Calculated properties

uncovered (110) face of molybdenum, band of the bend of SiH bonded to four Mo (the lower in wavenumber of 2 such; one mode per cell) at the reacting site after the step SiH3* → SiH2* + H* (earlier: SiH4 dissociates at its bond to H), 1.1 nm² cell by rev-vdW-DF2 (remark: not checked against measurements; the product may have lower forms) → infrared intensity (per cell, field normal to the surface) 0.0 km/mol
SiO2, primary O recoil, α-quartz structure, bonded to 2 Si, 180-atom cell at 0 K, kicked about 3° off [10-10], 28° from pointing at a bonded neighbour, on a line that passes 0.8 Å from the Si atom 1.4 Å ahead, one trajectory after a recoil of 35.7 eV by r²SCAN molecular dynamics → distance of the struck atom from its site (at 2.71 fs) 0.54 Å, distance of the struck atom from its site (at 3.83 fs) 0.72 Å, distance of the struck atom from its site (at 5.74 fs) 0.95 Å, distance of the struck atom from its site (at 8.84 fs) 1.28 Å, distance of the struck atom from its site (at 12.82 fs) 1.69 Å, distance of the struck atom from its site (at 18.37 fs) 2.20 Å
clean rutile SnO2 (110) surface, ordered monolayer of the phosphonic acid C11H23O3P (R-PO(OH)2 → RPO3H* + H*, R = undec-10-enyl, H* on a surface anion), 4.66 molecules per nm², 2 per cell by optB88-vdW on rev-vdW-DF2 geometries (remark: not checked against measurements; sensitive to the slab's thickness; not every molecule is bonded to the surface; protons moved, so the layer isn't quite the equation's product) → reaction energy per molecule (from the uncoated surface and the gas, negative if favourable) -3.82 eV
gas-phase dissociative electron attachment e⁻ + YCl2(NEt2) → YCl(NEt2)⁻ (rearranged) + Cl by r²SCAN-D4//ωB97X-D3(BJ) (remark: not checked against measurements) → thermochemical threshold energy at 0 K 4.59 eV
In-Zn-O in the amorphous phase (In:Zn at. ratio 1:3), O atom (bonded to 2 In and 2 Zn at 1.99 to 2.27 Å), defect-free, quenched sample 6 by r2SCAN (remark: such values missed their lab check; a learned potential made the glass) → quadrupole coupling C_Q of ¹⁷O 2.43 MHz, field-gradient asymmetry η 0.37
OsAl (Pm-3m), free-standing (110) nanofilm (thickness 2.97 nm), 14 atomic layers by RPBE on rescaled r²SCAN geometries → density of states at the Fermi level 0.761 states/(eV atom)
PF3* on Si-terminated IrSi(011) (b < a < c) at a preadsorbed P coverage of 10.2 nm⁻², 1.57 nm² cell by optB88-vdW//rev-vdW-DF2 (remark: the same calculation in rev-vdW-DF2 missed its lab check on clean surfaces; the surface itself rearranges; the layer rearranges into a higher form than its reference, and a lower one may exist) → adsorption energy (negative if bound) -0.58 eV, change in adsorption energy from the clean surface (positive if weaker) 0.69 eV
bare CoSi2(111), ending in a Si-Co-Si trilayer, surface Co atom (bonded to 7 Si, and to Zr of the adsorbate; 0.6 Å below the adsorbate-free surface's top heavy atom; one of 3 alike) beside intact adsorbed ZrCp(NMe2)3, coverage 0.91 per nm² by PBEsol ΔSCF on r²SCAN+rVV10 geometries (remark: its lab check passed, but had no case like this; partly dissociated, with a bond stretched by over 18%) → core-level Co 2p3/2 binding-energy shift (relative to the substrate's own line) -0.16 eV
anatase TiO2 (I41/amd) containing 4.6×10²⁰ cm⁻³ substitutional Sn on Ti sites (1.56% site fraction), periodic array of neutral dopants, at the undoped r2SCAN lattice, no spin-orbit coupling by TASK on r²SCAN geometries (remark: not checked against measurements) → shift of the valence band edge on doping (aligned at the host's cores) -0.004 eV, spectral weight kept by the valence band edge 100 %, share of the valence band edge on Sn 0.0 %, shift of the conduction band edge on doping (aligned at the host's cores) 0.025 eV, spectral weight kept by the conduction band edge 97 %, share of the conduction band edge on Sn 0.0 %
dissociation of adsorbed HCOOH into adsorbed COOH and H on CH2CHCH2-precovered Rh(211) (2.8 CH2CHCH2 per nm²), 1.07 nm² cell by RPBE//rev-vdW-DF2 (remark: not checked against measurements) → reaction energy (each species adsorbed separately) -0.52 eV
slab model of the antipolar orthorhombic Pbca Hf0.5Zr0.5O2 (100) surface (free-standing, 6 cation layers), indexed on a 10.0 × 5.2 × 5.1 Å cell, Hf and Zr in alternate planes, with 1 × (O replaced by 2 Cl) on each face per 27 Å² cell by r²SCAN+rVV10 (remark: the same calculation in HSE06 missed its lab check; the k-mesh can miss a band edge) → ionisation energy (from the bulk band edge, mean of both faces) 8.99 eV
wurtzite ZnO (P63mc), Al on Zn's site next to Cu on Zn's site, charge +1, spin 1/2, about Cs symmetry, nucleus: O with 1 Cu at 1.93 Å and 3 Zn at 1.97 to 1.99 Å, 1.93 Å from the atom with the most spin, mean of 2 alike by HSE06 → net p spin on the atom (in its PAW sphere) 0.043 electrons
Ge (Fd-3m), ordered alloy formed by replacing 1 out of every 16 Ge atoms with Ga, neutral Ge15Ga cell of symmetry R3m by RPBE → mean lattice constant a (of the host's cell) 5.814 Å
ZrSiO4 (I4_1/amd), interstitial Pd by G0W0 from r²SCAN + r²SCAN relaxation energies (remark: a lower state may be missing; less sure for a partly filled d or f shell; a charge may not be stable; the carriers may be the host's own; the host's gap may be too narrow; not converged with the cell's size; not checked against measurements) → transition level above valence band (-2/-3) 7.03 eV
Ga-Zn-O in the amorphous phase (Ga:Zn at. ratio 1:1), Zn atom (bonded to 4 O; 3.78 Å from the defect) at an O vacancy (charge +2; the missing O was bonded to 2 Ga and 1 Zn; nearest metals Ga at 3.0 Å, Zn at 3.0 Å, Ga at 3.0 Å, Ga at 3.0 Å and Ga at 3.7 Å) by HSE06 on r²SCAN geometries (remark: such values missed their lab check; a learned potential made the glass; includes a lasting rearrangement of the glass) → quadrupole coupling C_Q of ⁶⁷Zn 13.9 MHz
SiH2I2 adsorbed at 5.7 Cl nm⁻² precoverage on the Ni-terminated δ-Ni2Si(100) surface (axes b<a<c), 1.05 nm² cell by RPBE//rev-vdW-DF2 (remark: the same calculation in rev-vdW-DF2 missed its lab check on clean surfaces; an adsorbed state may be short-lived; it may split as it lands) → adsorption energy (negative if bound) 0.00 eV
4H-SiC (P6_3mc), complex formed by Sc incorporated on the Si sublattice and vanadium incorporated on the Si sublattice, 4H polytype, charge +1, spin 1/2, on the quasi-cubic site of Si and the quasi-cubic site of Si, about C1 symmetry, nucleus: Si with 4 C at 1.86 to 1.88 Å, 1.86 Å from the atom with the most spin, mean of 2 alike by DD-PBE0 on HSE06 geometries → net spin on the atom (in its Voronoi cell) 0.004 electrons
regular As-As bond near the Al2O3/As-terminated In0.5Ga0.5As(001) interface, 1.2 Å into the In0.5Ga0.5As from interface 2, the lower As-terminated (001) face of In0.5Ga0.5As against Al2O3, total charge 0, reaction: among the atoms of As-As + HF, a step that breaks As-H, As-As and Al-F and forms As-As, As-H, Al-O, Al-F, O-Al and Al-F by HSE06 (remark: one path at one site in one model; a more direct path may be much lower; not checked against measurements) → energy of the transition state relative to the neutral site alone and HF in the gas 0.48 eV
ZB GaAs, Mn incorporated on the Ga sublattice, charge 0, spin 2, about C3v symmetry, nucleus: Mn with 4 As at 2.50 to 2.52 Å, part of the defect and with the most spin by r²SCAN on HSE06 geometries (remark: transition-metal guests' couplings missed their lab check; the orbital term is left out, and may be large) → isotropic ⁵⁵Mn hyperfine coupling a -18.3 MHz, axial ⁵⁵Mn hyperfine coupling b (A∥ = a + 2b) -5.21 MHz
Sc-substituted polar orthorhombic Hf0.5Zr0.5O2 with Sc on 12.5% of cation sites and 3.12% of the O sites vacant to compensate it, (111) film at -2% biaxial strain, one quasi-random Hf14Zr14Sc4O62 cell, lowest unconstrained path found for polarization reversal in 32 formula units by PBEsol (remark: not checked against measurements; the polar phase is strongly distorted) → switching barrier 12.0 meV per formula unit
amorphous indium gallium zinc oxide with an atomic ratio of In:Ga:Zn = 5:1:6, Zn atom (bonded to 4 O; to 5 O without the defect; 3.69 Å from the defect) at an O vacancy holding one H (charge +1; as H on metal; the missing O was bonded to 4 Zn; nearest metals Zn at 1.9 Å, Zn at 1.9 Å, Zn at 1.9 Å, Zn at 2.2 Å and Ga at 3.4 Å) by LAK on r²SCAN geometries (remark: such values missed their lab check; a learned potential made the glass) → quadrupole coupling C_Q of ⁶⁷Zn -15.3 MHz
bare Cu2O (111) substrate, C atom (in C3H7Cl2Si; bonded to 2 H and 2 C) of reacted Si(nPr)Cl3 (split into C3H7Cl2Si (on Cu and O) and Cl (on Cu)), coverage 0.81 per nm² by r²SCAN ΔSCF on r²SCAN+rVV10 geometries (remark: its lab check passed, but had no case like this; another termination may be more stable; the surface is metastable, as it has a lower form; includes a rearrangement of the slab; other products may be lower) → core-level C 1s binding energy (from the vacuum level of the adsorbate-free surface, calibrated to one measured line) 290.41 eV
wurtzite AlN (P6_3mc), Hg incorporated on the Al sublattice, charge +1, spin 1, about Cs symmetry, nucleus: Al with 4 N at 1.87 to 1.89 Å, 1.89 Å from the atom with the most spin, mean of 2 alike by PBEsol on HSE06 geometries → net spin on the atom (in its Voronoi cell) 0.002 electrons
thermal ALD of Ni2Al3 on Al-terminated Ni2Al3(10-11) from NiCp(NO), then Al(CH3)2Cl, then H2, doses: 10 Pa for 2 s then 100 Pa for 10 s then 100 Pa for 10 s, with 5 s purges by a mean-field microkinetic model on optB88-vdW//rev-vdW-DF2 (worse than guessing on published processes) (remark: this model missed its lab check; growth from the precursor alone may be false; the model has no sink for the precursor's carbon, so any that stays limits growth; saturation is unsure, as dense layers rebuild the surface; no growth of Ni2Al3, with solid C favoured; that may be false, as this functional puts deposition too far uphill) → net Al growth per cycle (200 °C) 0.00 atoms/nm², net Ni growth per cycle (200 °C) 0.00 atoms/nm²